Simulation summary

r²SCAN ΔSCF on r²SCAN+rVV10 geometries run on dehydrated a-SiO2 surface carrying free OH groups (1.4 per nm²) alongside strained, exposed Si atoms, surface Si atom (bonded to 3 O, and to Cl of the adsorbate; 1.5 Å below the adsorbate-free surface's top heavy atom) beside reacted BCl3 (split into BCl2 (on O) and Cl (on Si)), adsorbed at a surface density of 0.69 × 10¹⁴ per cm² (remark: its lab check passed, but had no case like this; one small patch, and a learned potential made the glass; the surface is metastable, as it has a lower form; other products may be lower) finished: Si 2p3/2 core-electron binding energy (CEBE) from the adsorbate-free substrate's vacuum level on a scale anchored to one measured line = 109.17 eV, XPS chemical shift of Si 2p3/2 from the substrate component = 0.36 eV, Si 2p3/2 initial-state shift vs. the substrate line = 0.45 eV, Si 2p3/2 final-state shift vs. the substrate line = -0.09 eV
r²SCAN ΔSCF on r²SCAN+rVV10 geometries run on 2×1-reconstructed Si(100) slab with both atoms of every dimer singly H-terminated, surface Si atom (bonded to 3 Si, and to Al of the adsorbate; level with the adsorbate-free surface's top heavy atom) beside the adsorbed product of the step Si-H* + AlCl3 → Si-AlCl2* + HCl, adsorbed at a surface density of 0.85 × 10¹⁴ per cm² (remark: its lab check passed, but had no case like this; the product may have lower forms) finished: Si 2p3/2 core-electron binding energy (CEBE) from the adsorbate-free substrate's vacuum level on a scale anchored to one measured line = 103.88 eV, XPS chemical shift of Si 2p3/2 from the substrate component = 0.03 eV, Si 2p3/2 initial-state shift vs. the substrate line = -0.07 eV, Si 2p3/2 final-state shift vs. the substrate line = 0.10 eV
r²SCAN ΔSCF on r²SCAN+rVV10 geometries run on clean NiSi(010) slab (Miller indices referred to the Pnma cell with b shortest), surface Si atom (bonded to 4 Ni and Si, and to Si of the adsorbate; 0.1 Å above the adsorbate-free surface's top heavy atom) beside intact adsorbed SiH3, adsorbed at a surface density of 0.89 × 10¹⁴ per cm² (remark: its lab check passed, but had no case like this; the thin slab distorts; the surface is metastable, as it has a lower form; at best metastable, as a reacted form is lower) finished: Si 2p3/2 XPS peak position on a Fermi-referenced binding-energy scale calibrated with one measured line = 99.24 eV, XPS chemical shift of Si 2p3/2 from the substrate component = -0.33 eV, Si 2p3/2 initial-state shift vs. the substrate line = -0.26 eV, Si 2p3/2 final-state shift vs. the substrate line = -0.07 eV
PBEsol ΔSCF on r²SCAN+rVV10 geometries run on a-HfO2 with OH coverage of 6.7 nm⁻², Si atom (in Cl5Si2; bonded to 3 Cl and Si) of reacted Si2Cl6 (split into Cl5Si2 (on O) and Cl (with no bond to the surface)), adsorbed at a surface density of 0.84 × 10¹⁴ per cm² (remark: its lab check passed, but had no case like this; one small patch, and a learned potential made the glass; other products may be lower) finished: Si 2p3/2 core-electron binding energy (CEBE) from the adsorbate-free substrate's vacuum level on a scale anchored to one measured line = 107.27 eV
r²SCAN ΔSCF on r²SCAN+rVV10 geometries run on clean Si-Co-Si trilayer-terminated CoSi2(111), surface Si atom (bonded to 3 Co and 2 Si, and to O of the adsorbate; 0.2 Å below the adsorbate-free surface's top heavy atom) beside intact adsorbed CF3COOH, adsorbed at a surface density of 0.91 × 10¹⁴ per cm² (remark: its lab check passed, but had no case like this; at best metastable, as a reacted form is lower) finished: Si 2p3/2 XPS peak position on a Fermi-referenced binding-energy scale calibrated with one measured line = 99.76 eV, XPS chemical shift of Si 2p3/2 from the substrate component = 0.37 eV, Si 2p3/2 initial-state shift vs. the substrate line = 0.33 eV, Si 2p3/2 final-state shift vs. the substrate line = 0.04 eV